Simulation summary

According to HSE06, polar o-Hf₀.₅Zr₀.₅O₂ with 12.5% of the cations replaced by Ti (fully relaxed (zero stress), one Hf₁₄Zr₁₄Ti₄O₆₄ SQS realization, single ferroelectric domain, Voigt axes 1 ∥ long lattice vector and 3 ∥ P counted from fluorite) (remark: not checked against measurements) has an elastic constant C44 of 85 GPa, an elastic constant C55 of 53 GPa and an elastic constant C66 of 108 GPa.
At the transition-state theory on HSE06-D3(BJ)//r2SCAN+rVV10 with a ωB97M-V cluster correction level, the reaction SiH3CH3(g) → SiH3* + CH3* (dissociative adsorption) at the two atoms of one dimer (bare Ge and bare Ge) on hydrogen-passivated (2×1) reconstruction of the germanium (001) surface, outside the reaction site (2.56 nm² supercell) (remark: r2SCAN+rVV10 missed its lab check on barriers) shows a log10 of the reaction rate per free site in s⁻¹ from the gas at 1 Torr and 300 °C of -8.6, a log10 of the reaction rate per free site in s⁻¹ from the gas at 1 Torr and 400 °C of -7.1, a log10 of the reaction rate per free site in s⁻¹ from the gas at 1 Torr and 500 °C of -5.9, a log10 k_ads→TS (k in s⁻¹) at 300 °C of -2.6, a log10 k_ads→TS (k in s⁻¹) at 400 °C of -0.5 and a log10 k_ads→TS (k in s⁻¹) at 500 °C of 1.1.
At the r2SCAN+rVV10 level, the reaction SiH4(g) → SiH3* + H* (dissociative adsorption; SiH3 goes to the P atom and H to the In atom) at two bonded surface atoms (bare In and bare P) on bare InP (110) surface (cell area 1.47 nm²) shows a change in outward dipole moment per cell from the initial surface to the transition state of -0.09 e Å and a change in the cell's outward dipole (with the products adsorbed, from the surface before the step) of 0.03 e Å.
At the PBEsol level, the band of the Si-H stretch of SiH bonded to two C and Si (2 modes per cell) at the reacting site before the step CH3(g) + H* → CH4(g) (at a surface Si atom) on H-covered 3C-SiC(001)-2×1 (1.5 nm² surface cell) shows an average length of the bonds undergoing the stretching vibration of 1.500 Å.
At the ωB97M-V//ωB97X-D3(BJ) level, the gas-phase DEA channel Mo(C₂H₄)(CO)₄ + e⁻ → Mo(C₂H₄)(CO)₃⁻ + CO (remark: not checked against measurements) shows an E_th (thermochemical, 0 K) of 0.05 eV.
According to PBEsol (partly with r2SCAN force constants) + T-matrix and Boltzmann transport, a Pb atom occupying a Ga lattice site in wurtzite GaN (No. 186) (charge state +1, free-carrier scattering neglected, directionally averaged) (remark: the same calculation in r2SCAN missed its lab check on dopants that give free carriers; the defect's scattering is probably a little low; from a small supercell, whose images affect the defect strongly) has a critical defect concentration for a 10% drop in κ_L at 300 K of 3.4e+18 cm^-3 and a critical defect concentration for a 50% drop in κ_L at 300 K of 6.4e+19 cm^-3.
At the transition-state theory on HSE06-D3(BJ)//r2SCAN+rVV10 level, the etch step (*O)3SiCl + HF(g) + HF(g) → (*O)3SiF + HCl(g) + HF(g) (HF replacing Cl, with a second HF as the proton's relay) on chlorine-covered α-cristobalite SiO₂(101) at 4.9 Cl atoms/nm² (cell area 1.63 nm²) (remark: r2SCAN+rVV10 missed its lab check on barriers) shows a log10 of the elementary-step rate constant in s⁻¹ from the adsorbed state at T = 25 °C of -7.5, a log10 of the elementary-step rate constant in s⁻¹ from the adsorbed state at T = 250 °C of 0.3 and a log10 of the elementary-step rate constant in s⁻¹ from the adsorbed state at T = 600 °C of 4.5.
At the PBEsol on HSE06 geometries level, an O vacancy with added H (charge -1; 1.2 Å into the amorphous Al2O3 from the interface; nearest its centre are H at 0.0 Å, Al at 1.6 Å and Al at 1.7 Å) in a stack of amorphous Al2O3 on amorphous SiO2 (remark: atoms' shifts narrowly missed their lab check; one small model of the interface; atoms move off their sites) shows a defect-induced initial-state Al 2p core-level shift for one atom 1.6 Å from the defect center of -0.49 eV, a defect-induced initial-state Al 2p core-level shift for one atom 1.7 Å from the defect center of -0.88 eV, a defect-induced initial-state O 1s core-level shift for one atom 2.2 Å from the defect center of -0.48 eV, a defect-induced ΔE_B(O 1s) (initial state, one atom 2.3 Å from the defect center, lower of 2 distinct values there) of -0.88 eV, an initial-state contribution to the defect-induced O 1s binding-energy shift ΔE_B of an individual atom 2.3 Å from the defect center (algebraically higher of 2 distinct shifts at that distance) of -0.76 eV and a defect-induced initial-state Si 2p core-level shift for one atom 2.4 Å from the defect center of -0.48 eV.
At the r2SCAN+rVV10 level, wurtzite AlN with 4.17% B on the cation sublattice (zero stress, single Al₄₆B₂N₄₈ SQS, homogeneous polarization switching via the nonpolar h-BN-like phase) shows a spontaneous polarization P_s (half the switched charge along c) of 137.1 μC/cm2, a mean anion travel with respect to the cation sublattice of 1.171 Å and a mean effective charge of an anion over its switching displacement of -2.97 e.
According to ωB97M-V//ωB97X-D3(BJ), the gas-phase dissociative ionization e⁻ + Hf(OMe)4(NHMe2) → Hf(OMe)4⁺ + HNMe2 + 2 e⁻ (remark: not checked against measurements) has an E_th (thermochemical, 0 K) of 9.91 eV.
At the r2SCAN with semicore states level, an O atom (bonded to 2 Ga and 1 Zn at 1.81 to 1.99 Å) (the 2nd highest in coupling of 3 such) in amorphous oxide of Ga and Zn in the atomic ratio 2:1 (melt-quench model no. 1, without defects) (remark: such values missed their lab check; a learned potential made the glass) shows an oxygen-17 quadrupolar coupling C_Q of 5.46 MHz.
According to r2SCAN, a P atom occupying a N lattice site in β-Si₃N₄ (3-fold Si-coordinated N site, mean distance 1.74 Å, total magnetic moment 0 μB for q = 0 and 1 μB for q = -1) (remark: one charge is never the lowest (negative U); this method missed its lab check) has a charge-state transition level (0/-1) referenced to the VBM of 4.60 eV and a charge-state transition level (0/-1) under the CBM of 0.39 eV.
At the PBEsol + Boltzmann transport with a constant mean free path level, V2AlC MAX phase (P63/mmc) (r2SCAN structure) (remark: not checked against measurements) shows an orbital magnetoresistance with the field perpendicular to the current (three-axis average, field × mean free path = 100 T nm) of 0.86 %, an orbital magnetoresistance with the field perpendicular to the current (three-axis average, field × mean free path = 1000 T nm) of 26 %, an orbital magnetoresistance with field parallel to current (average of three axes, B times mean free path = 100 T nm) of 0.46 % and an orbital magnetoresistance with field parallel to current (average of three axes, B times mean free path = 1000 T nm) of 12 %.
At the r2SCAN level, an In atom (bonded to 5 O; 3.22 Å from the defect) at an O vacancy holding one H (charge +1; as H on metal; the missing O was bonded to 4 In; nearest metals In at 2.2 Å, In at 2.2 Å, In at 2.3 Å, In at 2.3 Å and In at 3.4 Å) in amorphous mixed oxide of indium, gallium and zinc in the atomic proportions 10:1:1 (remark: such values missed their lab check, which had only other elements; a learned potential made the glass) shows a ¹¹⁵In nuclear quadrupole coupling constant (C_Q) of 193 MHz and an EFG asymmetry parameter η of 0.89.
According to r2SCAN, one H atom captured by and sitting in an O vacancy of amorphous Ga₂O₃ (defect charge -1, H bridging two Ga at 1.64 and 2.13 Å, H to nearest O 2.48 Å) (remark: a learned potential made the glass; this method's wavenumbers just missed their lab check) has a highest harmonic wavenumber of H of 1586 cm^-1 and a net atomic charge of H from Bader analysis of -0.50 e.
At the ωB97M-V//r2SCAN+rVV10 with a CCSD(T) cluster correction level, the reaction H2(g) + Cl* → H* + HCl(g) (exchange with a surface group; the two bonds swap partners) at a surface Si atom on chlorine-passivated silicon (001) 2×1 surface at −3.0% strain parallel to the surface (2.22 nm² supercell) (remark: not checked against measurements) shows an adsorption energy of the reactant before it reacts (negative values mean binding) of -0.04 eV, a reaction energy from separated reactants to separated products of 0.67 eV, a reaction energy from separated reactants to adsorbed products, before desorption of 0.51 eV and a desorption energy of the gaseous product of 0.16 eV.